Computed values

compound; space group; case; theory; remark; result
(2×1)-reconstructed Si0.5Ge0.5(100) surface with each dimer atom terminated by one hydrogen atom; -; etch step (*Ge)(*Si)(*SiH)Ge(OH) + H2O(g) → (*Si)(*SiH)Ge(OH)2 + *GeH (H2O breaking the Ge-Ge back bond), at the Ge that starts bonded to O at 1.81, Si at 2.40, Si at 2.47 and Ge at 2.45 Å, whose 2.45 Å bond breaks, 1.22 nm² cell; rev-vdW-DF2//r2SCAN+rVV10; "r2SCAN+rVV10 missed its lab check on barriers; one random arrangement of the alloy"; "activation energy Ea with respect to the adsorbed reactant state 1.72 eV; saddle-point energy relative to the separated-reactant asymptote 1.26 eV; reverse activation energy 0.69 eV"
Si(CH3)3* dissociating to Si(CH3)2* + CH3* on Al/Cu-terminated θ-CuAl2 (101); -; -; rev-vdW-DF2; -; "Si-C bond length in the transition state (breaking bond) 2.56 Å; imaginary frequency of the transition state (magnitude, rigid slab) 187 cm⁻¹; net Bader charge of the adsorbate at the transition state -0.34 e; ZPVE correction to the forward barrier height -0.05 eV"
antipolar orthorhombic (Pbca) ZrO2 doped with 12.5 cat.% Gd, charge-compensated by oxygen vacancies on 3.12% of the O sites; -; clamped to the polar phase's (001) plane at 0% biaxial strain, in its own lowest orientation, one quasi-random Zr28Gd4O62 cell; GGA-PBEsol; not checked against measurements; "smallest of the three pseudocubic lattice parameters 5.099 Å; length of the middle pseudocubic axis 5.130 Å; longest cell edge in the pseudocubic setting 5.279 Å"
rearranged form of amorphous HfO2 with F, then modified (O replaced by 2 F: 5.0 per nm²); -; recoil ejection of HfF5 from the surface, kick along the outward normal to the group HfF5 as a whole with ligands that it shared with its neighbours, which has 2 Hf-F and 4 F-Hf bonds to the surface and whose Hf lies 1.82 Å below the highest atom, 1.19 nm² cell at 0 K; r²SCAN; "not checked against measurements; a learned potential made the glass"; unrelaxed binding energy of HfF5 (cost of removal as a neutral unit, all atoms fixed) 14.46 eV
amorphous InGaZnO_x (In/Ga/Zn molar ratio 3/1/2); -; "O atom (neighbours Ga at 1.86 Å (which has 4 O), Ga at 1.89 Å (4 O), Ga at 1.98 Å (3 O); 3.29 Å from the defect) at an O vacancy (charge 0; the missing O was bonded to 2 In, 1 Ga and 1 Zn; nearest metals In at 1.7 Å, Ga at 1.8 Å, In at 2.7 Å, Zn at 2.7 Å and Ga at 3.6 Å), 1 eV broadening, energy scale calibrated to ZnO's measured peak"; LAK with a full core hole on r2SCAN geometries; "such values missed their lab check; a learned potential made the glass"; "O K-edge absorption threshold (taken at a cross-section of 0.25 Mb) 532.32 eV; centroid energy of the O K-edge absorption spectrum between 528 and 548 eV 538.48 eV; position of the 1st of 3 absorption peaks at the O K edge 535.3 eV; energy position of oxygen K-edge XANES peak 2 of 3 539.1 eV; O K-edge XAS peak energy E_peak (3rd of 3) 546.2 eV"
gas-phase formation of MoOBrCl3 and HCl from MoOCl4 and HBr by protonolysis; -; -; ωB97X-D3(BJ); -; "r(Mo–Br) for the bond formed in the first product 2.42 Å; Mayer's bond order for the new molybdenum-bromine bond in the first-listed product 1.11; Hirshfeld charge of Mo in the first product 0.79 e; newly formed H–Cl bond distance in product 2 1.28 Å; Mayer bond order between the newly bonded H and Cl atoms in the second product 0.99"
Si-O bond cleavage in SiF2-O of ring SiF2O(SiH2O)3 by H3PO4 in water (SiO2 cluster model); -; 3 further explicit waters, etchant at 1 mol/L, associative path; ωB97M-V/C-PCM//B3LYP-D4; "this method missed its lab check; the change with temperature is unreliable"; "log10 of the reaction rate per bond in 1/s from the Eyring equation at 80 °C with 1 M etchant 1.6; log10 of the reaction rate per bond in 1/s from the Eyring equation at 160 °C with 1 M etchant 1.4"
amorphous Ga-Zn mixed oxide with a molar Ga-to-Zn ratio of 2:1; -; "11 O atoms (those within 4 Å of the defect) at an O vacancy (charge 0; the missing O was bonded to 3 Ga; nearest metals Ga at 1.4 Å, Ga at 1.5 Å, Ga at 2.8 Å, Ga at 3.4 Å and Ga at 3.6 Å)"; r²SCAN; "not checked against measurements; a learned potential made the glass; includes a lasting rearrangement of the glass"; average initial-state O 1s core-level binding energy shift relative to the same atoms in the defect-free structure -0.27 eV
Si; Fd-3m, cubic; zirconium interstitial at the 90° Shockley partial, Burgers vector 1/6⟨112⟩, line along ⟨110⟩, glide plane (111), core structure: glide set, with the double-period reconstruction, one defect per 15.4 Å of line; HSE06 on r2SCAN geometries; the same calculation in r2SCAN missed its lab check; "binding energy to the dislocation (positive = attractive) at a Fermi level 0.09 eV above the VBM 0.97 eV; binding energy to the dislocation (positive = attractive) at a Fermi level 0.97 eV above the VBM 1.23 eV"
amorphous InGaZnO_x (In/Ga/Zn molar ratio 1/3/6); -; O atom (bonded to 2 In and 2 Zn at 1.95 to 2.27 Å), defect-free, quenched sample 6; HSE06 on r2SCAN geometries; "such values missed their lab check; a learned potential made the glass"; oxygen-17 quadrupolar coupling C_Q -2.72 MHz
α-quartz SiO2; P3221, trigonal; C_{Si}–Hf_{Si} complex, charge +1, spin 1/2, about C1 symmetry, nucleus: O with 1 C at 1.30 Å and 1 Si at 1.69 Å, 2.74 Å from the atom with the most spin; DD-PBE0 on HSE06 geometries; -; "Fermi contact hyperfine coupling a_iso of ¹⁷O -9.04 MHz; ¹⁷O dipolar hyperfine coupling T (A∥ = a_iso + 2T) -2.01 MHz; oxygen-17 quadrupole coupling constant (QCC) -9.15 MHz; Voronoi spin population of the atom 0.011 electrons"
Ru(C6H6)(chd) adsorbed on Al-terminated RuAl(100) precovered with 1.2 chd per nm²; -; 1.61 nm² cell, chd: 1,3-cyclohexadiene; rev-vdW-DF2; -; "longest intra-adsorbate Ru-C bond length 2.26 Å; maximum C-C bond length within the adsorbate 1.54 Å"
gas-phase reaction CpMo(CO)2(CH2CHCH2) + SiCl4 → CpMo(CO)2Cl + SiCl3CH2CHCH2; -; -; transition-state theory with Eckart tunneling on PBE0-D3(BJ)//ωB97X-D3(BJ); "not checked against measurements; part of the path wasn't followed, so the barrier may be higher"; "common logarithm of the high-pressure limiting rate coefficient in cm³ molecule⁻¹ s⁻¹ at 100 °C -38.3; common logarithm of the high-pressure limiting rate coefficient in cm³ molecule⁻¹ s⁻¹ at 200 °C -33.5; common logarithm of the high-pressure limiting rate coefficient in cm³ molecule⁻¹ s⁻¹ at 300 °C -30.3; common logarithm of the high-pressure limiting rate coefficient in cm³ molecule⁻¹ s⁻¹ at 400 °C -28.1"
GaInZnO4; R3m, rhombohedral; point defect Sr_{Zn}, ordered model, neutral; HSE06 (partly with r2SCAN force constants) + T-matrix; "not checked against measurements; the real, disordered material conducts heat much less well"; lowest resonance frequency in phonon scattering from the phase shifts, including broad resonances 2.2 THz
Si4O5N2 on Si(001); -; "Si atom (bonded to 1 O at 1.62 Å, 2 N at 1.70 to 1.77 Å and 1 S at 2.12 Å; bonded to the added S; 3.6 Å into the amorphous Si4O5N2 from the interface) at an N dangling bond (backed by two Si) with S in place of the N (charge 0; 4.0 Å into the amorphous Si4O5N2 from the interface) in a stack"; PBEsol ΔSCF on HSE06 geometries; "atoms' shifts narrowly missed their lab check; one small model of the interface; the frozen core made Si's shifts 12% too large in test molecules; includes this model's interface dipole"; "Si 2p binding energy minus its mean over interior atoms of the silicon without the defect 2.59 eV; initial-state component of the Si 2p binding-energy shift, referenced to the average peak position inside the pristine silicon 1.15 eV; contribution of final-state effects to ΔEB(Si 2p), measured from the mean EB inside the Si without the defect 1.44 eV"
transition state of the gas-phase protolysis SiF(CH3)2(N(CH3)2) + HF → SiF2(CH3)(N(CH3)2) + CH4; -; singlet path; ωB97X-D3(BJ); -; "imag. freq. (abs. value) 883 cm⁻¹; d(Si–H) of the additional bond between the reactants 1.82 Å; Mayer bond order of the additional Si–H bond between the two reactants 0.14; sum of Hirshfeld atomic charges Σq over the fragment from reactant 1 0.10 e"
adsorbate-free Pt (111) facet; -; intact adsorbed C2H4, coverage 0.94 per nm²; r2SCAN on r2SCAN+rVV10 geometries; -; surface work function in the presence of the adsorbate 5.25 eV
zinc blende Al0.75Sc0.25N with Mg on 2.08% of the cation sites and Zr on 2.08% of the cation sites; -; stress-free, one quasi-random Al34Sc12ZrMgN48 cell; r2SCAN+rVV10; -; "average Bader charge of Al 2.48 e; average Bader charge of Sc 1.86 e; average Bader charge of Mg 1.68 e; average Bader charge of Zr 2.27 e; average Bader charge of N -2.31 e"
amorphous InGaZnO_x (In/Ga/Zn molar ratio 1/1/4); -; O atom (bonded to 1 In, 1 Ga and 2 Zn at 1.84 to 2.25 Å), defect-free, quenched sample 5; HSE06 on r2SCAN geometries; "such values missed their lab check; a learned potential made the glass"; oxygen-17 quadrupolar coupling C_Q 3.18 MHz
elementary step CH3CH2CH2CH3* → CH3CH2CH2CH2* + H* on the Si-terminated (210) surface of HfSi (cell with b < c < a); -; -; harmonic transition-state theory on optB88-vdW//rev-vdW-DF2; the same calculation in rev-vdW-DF2 missed its lab check on barriers; "log10 of the forward rate coefficient in s⁻¹ at 200 °C 2.0; log10 of the forward rate coefficient in s⁻¹ at 300 °C 3.8; log10 of the forward rate coefficient in s⁻¹ at 400 °C 5.0; lg(k_rev/s⁻¹) at 300 °C, site-normalised, unit coverages 9.3; log10 of the reactive sticking probability at 300 °C -7.1"
α-GaN; -; Cd_{Ga}–Mn_{Ga} complex, charge -1, spin 2, about Cs symmetry, nucleus: Cd with 4 N at 2.17 to 2.22 Å, part of the defect, 3.1 Å from the atom with the most spin; r2SCAN on HSE06 geometries; -; Voronoi spin population of the atom 0.002 electrons
half a monolayer of O in threefold-hollow sites on Mo(110), 2×1; -; "band of the bend of OH bonded to three Mo (the higher in wavenumber of 2 such; one mode per cell) at the reacting site after the step H2O → OH* + H* (H2O dissociates at a bond to H), 1.1 nm² cell"; r2SCAN+rVV10; "such values missed their lab check in r2SCAN+rVV10; the product may have lower forms"; "harmonic frequency 671 cm⁻¹; harmonic vibrational frequency upon H-to-D isotopic substitution 512 cm⁻¹"
reaction Co(iPr-dad)2* → Co(iPr-dad)* + iPr-dad* on Co/Si-terminated CoSi(100) precovered with 2.6 CH3 per nm²; -; 1.56 nm² cell, iPr-dad: 1,4-diisopropyl-1,4-diazabutadiene; harmonic transition-state theory on r2SCAN+rVV10//rev-vdW-DF2; "the same calculation in rev-vdW-DF2 missed its lab check on clean surfaces' barriers; the energy of spin polarization is rev-vdW-DF2's; the program warned about an electronic state; no saddle, and the path may rise further; the slab's lower magnetic state isn't used; may be too fast, as any rise to the separated fragments isn't counted; may be off by tenths of an eV, from the treatment of spin"; "log10 of the forward rate coefficient in s⁻¹ at 200 °C -9.9; log10 of the forward rate coefficient in s⁻¹ at 300 °C -6.1; log10 of the forward rate coefficient in s⁻¹ at 400 °C -3.4"
Sc(Me-amd)Cp2 adsorbed on Al/Sc-terminated Al3Sc(111) precovered with 10.3 Sc per nm²; -; 2.03 nm² cell, Me-amd: N,N'-dimethylacetamidinate; rev-vdW-DF2; "the program warned about an electronic state; an adsorbate's ring lies on the surface, and has nearly left its metal; an adsorbed state may be short-lived; it may split as it lands"; "change in work function due to adsorption -0.32 eV; upper end of the adsorbate's harmonic vibrational spectrum 3149 cm⁻¹"